## bare ruthenium(0001), reaction HfCp2Me2 → C12H15Hf* + H* (by C-H scission; HfCp2Me2 = bis(cyclopentadienyl)dimethylhafnium) at a full inhibitor layer of butanethiol (bound by BuSH → C4H9S* + ½ H2; 5.7 per nm²), 10 Pa gas pressure, 1.57 nm² cell
transition-state theory on r²SCAN+rVV10 results
remark: not checked against measurements; from a constrained structure, not a true saddle; the final products' energy is unknown; the inhibitors move aside, over an unknown barrier; with estimated vibrations
log10 of the site-normalised net rate (s⁻¹) at 150 °C, parallel reactions not considered: -59.3
log10 of the site-normalised net rate (s⁻¹) at 250 °C, parallel reactions not considered: -48.6
log10 of the site-normalised net rate (s⁻¹) at 350 °C, parallel reactions not considered: -41.3

## clean TiN(100), (ethylcyclopentadienyl)(pyrrolyl)ruthenium adsorbed on a full inhibitor layer of acetic acid (bound by AcOH → C2H3O2* + ½ H2; 5.6 per nm²), less one molecule per cell,, supercell area of 1.78 nm²
transition-state theory on rev-vdW-DF2//r²SCAN+rVV10 results
remark: not checked against measurements; its electronic state is in doubt; with estimated vibrations
E<sub>a</sub>(molecular desorption, 250 °C) in the Arrhenius rate law: 1.14 eV
lg(k<sub>des</sub>/s⁻¹), molecular desorption, T = 150 °C: 4.3
lg(k<sub>des</sub>/s⁻¹), molecular desorption, T = 250 °C: 7.0
lg(k<sub>des</sub>/s⁻¹), molecular desorption, T = 350 °C: 8.7

## amorphous SiO2 with 4.1 OH per nm², reaction O-H* + HfCl4 → O-HfCl3* + HCl at a full inhibitor layer of phenylphosphonic acid (bound by PhPO3H2 + OH* → PC6H6O3* + H2O; 3.4 per nm²), less one molecule per cell,, 1.45 nm² cell, gas at 10 Pa
transition-state theory on ωB97M-V//r²SCAN+rVV10 results
remark: not checked against measurements; one patch of a glass that a learned potential made; the slab has a lower form; with estimated vibrations
log10 of the site-normalised net rate (s⁻¹) at 150 °C, parallel reactions not considered: -3.6
log10 of the site-normalised net rate (s⁻¹) at 250 °C, parallel reactions not considered: -0.4
log10 of the site-normalised net rate (s⁻¹) at 350 °C, parallel reactions not considered: 1.8

## a-HfO<sub>2</sub> with a surface OH coverage of 6.7 per nm², MoO2Cl2 adsorbed on a full inhibitor layer of bis(dimethylamino)dimethylsilane (bound by SiMe2(NMe2)2 + H* → SiC4H12N* + C2H7N; 1.7 per nm²), less one molecule per cell,, 10 Pa gas pressure, 1.19 nm² cell
transition-state theory on optB88-vdW//r²SCAN+rVV10 results
remark: not checked against measurements; one patch of a glass that a learned potential made; with estimated vibrations
log10 of the equilibrium fractional coverage by the intact molecule at 400 °C, ignoring reactions: -2.9